DFT results

Q: What does r2SCAN+rVV10//rev-vdW-DF2 give for the surface reaction CH2NCCH_ads → CHCNCH_ads + H_ads on single-crystal Ru(10-11) (remark: the same calculation in rev-vdW-DF2 missed its lab check)?
A: The activation barrier from the adsorbed reactant is 0.72 eV and the energy of the transition state relative to the gas-phase reactant is -4.31 eV.

Q: What does RPBE//rev-vdW-DF2 give for the surface reaction CF3C(O)O_ads → CF2C(O)O_ads + F_ads on single-crystal Cu(111)?
A: The activation barrier from the adsorbed reactant is 1.67 eV.

Q: What does rev-vdW-DF2 give for the reaction Si2H6* → 2 SiH3* on Rh(111) precovered with 4.0 Cl per nm² (1.01 nm² cell) (remark: this method missed its lab check on clean surfaces' barriers; it may split as it lands; the path may rise further; only an estimate, as no saddle converged; further bonds break past the saddle)?
A: The activation barrier from the adsorbed reactant is 0.03 eV.

Q: What does rev-vdW-DF2 give for Cl atom transfer from adsorbed WCl6 to the Si-terminated (112) surface of tetragonal WSi2, leaving WCl5* (remark: this method missed its lab check; the barrier may be too low, as DFT didn't follow the whole path)?
A: The activation barrier from the adsorbed reactant is 0.03 eV and the energy of the transition state relative to the gas-phase reactant is -2.24 eV.

Q: What does rev-vdW-DF2 give for PH_ads → H_ads + P_ads on NiSi2(111), Si-terminated (remark: this method missed its lab check)?
A: The activation barrier from the adsorbed reactant is 0.16 eV.

Task: estimate the optB88-vdW//rev-vdW-DF2 result for the reaction Ru(acac)2* → Ru(acac)* + acac* on Ru/Si-terminated CsCl-type RuSi(110) (acac: acetylacetonate) (remark: the same calculation in rev-vdW-DF2 missed its lab check; the surface itself rearranges; DFT didn't follow the whole path).
Answer: activation barrier from the adsorbed reactant 0.90 eV

Q: What does r2SCAN+rVV10//rev-vdW-DF2 give for C2H6* → C2H5* + H* on Si-terminated TiSi(210) (b < c < a) (remark: the same calculation in rev-vdW-DF2 missed its lab check)?
A: The activation barrier from the adsorbed reactant is 1.17 eV and the energy of the transition state relative to the gas-phase reactant is 0.76 eV.

Task: estimate the RPBE//rev-vdW-DF2 result for cleavage of hydrogen from surface-bound CH3CH(CH3)CH3, with CH3C(CH3)CH3 and H both staying adsorbed, on RuAl(100) terminated by aluminum (remark: the reactant is unbound in this method, so this means little).
Answer: activation barrier from the adsorbed reactant 1.98 eV

Task: estimate the rev-vdW-DF2 result for the reaction cyclo[C(CCH2)CCHCHCH]* → cyclo[C(C)CCHCHCH]* + CH2* on Ni/Si-terminated NiSi(111) (remark: this method missed its lab check; the barrier may be too low, as DFT didn't follow the whole path).
Answer: activation barrier from the adsorbed reactant 1.54 eV

Task: estimate the rev-vdW-DF2 result for oxygen transfer from HCHO* to the Sc/Si-terminated ScSi(010) surface (c < a < b axis convention) to give CH2* and O* (remark: this method missed its lab check).
Answer: activation barrier from the adsorbed reactant 1.16 eV and energy of the transition state relative to the gas-phase reactant -0.98 eV

Q: What does rev-vdW-DF2 give for MoCl_ads → Mo_ads + Cl_ads on Mo5Si3(110), Si-terminated (remark: this method missed its lab check)?
A: The activation barrier from the adsorbed reactant is 1.43 eV.

Q: What does optB88-vdW//rev-vdW-DF2 give for *Al(CH3CH(CH2)CH3)2Cl → *Al(CH3CH(CH2)CH3)2 + *Cl on RhAl(110) (Al/Rh termination) (remark: the same calculation in rev-vdW-DF2 missed its lab check; an adsorbate has partly split)?
A: The activation barrier from the adsorbed reactant is 0.23 eV.

Task: estimate the optB88-vdW//rev-vdW-DF2 result for the reaction Ni(CH3NC(CH3)NCH2)* → Ni* + CH3NC(CH3)NCH2* on Ni-terminated δ-Ni2Si(100) (axes b < a < c) (remark: the same calculation in rev-vdW-DF2 missed its lab check).
Answer: activation barrier from the adsorbed reactant 0.29 eV

Task: estimate the rev-vdW-DF2 result for the reaction Ta(NH2)Cp(CO)* → TaCp(CO)* + NH2* on N-terminated ε-TaN(10-11) (remark: this method missed its lab check).
Answer: activation barrier from the adsorbed reactant 0.78 eV

Task: estimate the optB88-vdW//rev-vdW-DF2 result for the reaction SiH(CH3)2* → SiHCH3* + CH3* on Mo(110) (remark: the same calculation in rev-vdW-DF2 missed its lab check).
Answer: activation barrier from the adsorbed reactant 0.52 eV

Q: What does rev-vdW-DF2 give for the reaction Ti(N(CH3)2)2(HCl)(NH2)Cl* → Ti(N(CH3)2)2(NH2)Cl* + HCl* on N/Ti-terminated TiN(100) (remark: this method missed its lab check; freeing the products takes more than this barrier; only an estimate, as no saddle converged; a reactant or product has no intact minimum)?
A: The activation barrier from the adsorbed reactant is 0.16 eV.

Task: estimate the rev-vdW-DF2 result for the reaction Al(CH3CH(CH2)CH3)2* → Al(CH3CH(CH2)CH3)* + CH3CH(CH2)CH3* on Al/Ir-terminated IrAl(110) (remark: this method missed its lab check).
Answer: activation barrier from the adsorbed reactant 0.45 eV

Task: estimate the RPBE//rev-vdW-DF2 result for the reaction Ti(N(CH3)2)2* → Ti(N(CH3)2)* + N(CH3)2* on Si-terminated C54-TiSi2(111).
Answer: activation barrier from the adsorbed reactant 0.07 eV

Q: What does RPBE//rev-vdW-DF2 give for F atom transfer from adsorbed SiF3CH3 to the Si-terminated (112) surface of tetragonal MoSi2, leaving SiF2CH3* (remark: the reactant is unbound in this method, so this means little)?
A: The activation barrier from the adsorbed reactant is 1.32 eV.

Task: estimate the r2SCAN+rVV10//rev-vdW-DF2 result for the elementary step Ta(N(CH3)2)_ad → Ta_ad + N(CH3)2_ad on silicon-terminated TaSi2(10-12) (remark: the same calculation in rev-vdW-DF2 missed its lab check; the surface itself rearranges).
Answer: activation barrier from the adsorbed reactant 1.17 eV

Q: What does RPBE//rev-vdW-DF2 give for cleavage of hydrogen from surface-bound CHNH2, with CHNH and H both staying adsorbed, on NbSi2(10-12) terminated by silicon (remark: the surface itself rearranges)?
A: The activation barrier from the adsorbed reactant is 1.03 eV.

Q: What does rev-vdW-DF2 give for the H dissociation step SiH3OC(CH3)(CHC(CH3)(O))(ad) → SiH2OC(CH3)(CHC(CH3)(O))(ad) + H(ad) on the Si-terminated PtSi(011) slab (bulk cell with b < a < c) (remark: this method missed its lab check; a lower, chelated state may have been missed)?
A: The activation barrier from the adsorbed reactant is 0.41 eV.

Q: What does optB88-vdW//rev-vdW-DF2 give for the reaction CHCHCHCHCC* → CCHCHCHCC* + H* on Mo/N-terminated β-Mo2N(001) (remark: the same calculation in rev-vdW-DF2 missed its lab check)?
A: The activation barrier from the adsorbed reactant is 0.63 eV.

Task: estimate the rev-vdW-DF2 result for the reaction Al(N(CH3)2)2Cl* → Al(N(CH3)2)Cl* + N(CH3)2* on Al/Co-terminated CoAl(110) (remark: this method missed its lab check; the barrier may be far too high, as the path may not begin at the reactant's lowest pose).
Answer: activation barrier from the adsorbed reactant 0.56 eV and energy of the transition state relative to the gas-phase reactant -2.06 eV